crystal, space group, functional, V/N [Å3/atom]
Ag2BrI, P4mm, MACE-MPA-0+D3(BJ) (machine-learned potential), 28.1